First-principles data

| Formula | Case | Functional | Remark | avg. ΔBE(Ga 2p) (8 Ga sites, vs. mean Ga BE of the defect-free film) [eV] | Lowest Ga 2p binding energy shift among 8 Ga sites with respect to the Ga average in the defect-free film [eV] | Ga 2p core-level binding energy shift relative to the Ga average in the defect-free film (maximum over 8 sites where the atom is Ga) [eV] | avg. ΔBE(Zn 2p) (10 Zn sites, vs. mean Zn BE of the defect-free film) [eV] | Lowest Zn 2p binding energy shift among 10 Zn sites with respect to the Zn average in the defect-free film [eV] | Zn 2p core-level binding energy shift relative to the Zn average in the defect-free film (maximum over 10 sites where the atom is Zn) [eV] |
|---|---|---|---|---|---|---|---|---|---|
| amorphous InGaZnO4 of low density (4.75 g/cm³) | metal atom (of those within 4 Å) whose 1s level changes most at an O vacancy (charge +2) | LAK ΔSCF on r²SCAN geometries | not checked against measurements; a learned potential made the glass; without the cell's charged background, about 0.2 eV higher per unit of positive charge; some sites include a lasting rearrangement of the glass | 0.45 | -0.48 | 1.01 | 0.73 | -0.06 | 1.61 |